Computed values

Formula & Symmetry & Case & Functional & Remark & Result \\
\hline
BaBe8As2P4 & Immm & - & HSE06 hybrid DFT & - & calculated energy gap 0.39 eV \\
NiPd(BO3)2 & R-3 & temperature: 300 & Boltzmann equation in r2SCAN+U & without scattering by spins & average lattice thermal conductivity at 300 K (r2SCAN+U) 29.7 W m⁻¹ K⁻¹; lowest directional κL at 300 K (r2SCAN+U, phonon BTE) 21.69 W m⁻¹ K⁻¹; κ_lat anisotropy ratio (max/min) at 300 K from BTE calculations using r2SCAN with a Hubbard U correction 1.55 \\
PaPo2Te3 & Cmcm & - & vdW-DF-cx & - & crystal density 8.94 g/cm^3; energy above the convex hull of competing phases 77 meV atom⁻¹; D(EF) 0.59 per eV per atom \\
Hf2Ni2AlAs & I-42d & - & r2SCAN with the gap of HSE06, with independent particles & - & film extinction coefficient at 365 nm 2.62; film n at 365 nm 3.83 \\
orthorhombic perovskite CaCoO3 & - & - & r2SCAN meta-GGA & - & ΔEf -1.97 eV/atom \\
1T-platinum ditelluride & - & - & r2SCAN+D4 & - & G 34 GPa; Young modulus 84 GPa \\
Ni3Pt13 & Amm2 & - & r2SCAN meta-GGA & - & volume per atom 14.6 Å3/atom \\
LiTaN2 & R-3m & temperature: 300, carriers: holes, doping: 19 & r2SCAN meta-GGA & - & polar optical phonon scattering rate of holes in the pure crystal at 300 K 23.4 per ps; deformation potential E_def of the valence band 2.7 eV; high-frequency dielectric constant used as input to AMSET 8.6 \\